Calculations on an F atom (bonded to C; one of 5 alike) of intact adsorbed hexafluoroacetylacetone (enol) on amorphous HfO$_{2}$ bearing 6.7 OH groups per square nanometer (surface coverage 0.84 nm⁻²) with r2SCAN ΔSCF on r2SCAN+rVV10 geometries (remark: its lab check passed, but had no case like this; one small patch, and a learned potential made the glass; at best metastable, as a reacted form is lower; a bond of the surface opens) yield a core-level F 1s binding energy (from the vacuum level of the adsorbate-free surface, calibrated to one measured line) of 692.98 eV.
With PBEsol ΔSCF on r2SCAN+rVV10 geometries, we obtain for an F atom (bonded to Ti; accepting 2 H bonds from O; one of 2 alike) of intact adsorbed TiF4 on hydroxylated (0001) surface of α-Al$_{2}$O$_{3}$ with a bridging OH density of 15.3 nm⁻² (surface coverage 0.73 nm⁻²) (remark: its lab check passed, but had no case like this) a core-level F 1s binding energy (from the vacuum level of the adsorbate-free surface, calibrated to one measured line) of 689.09 eV.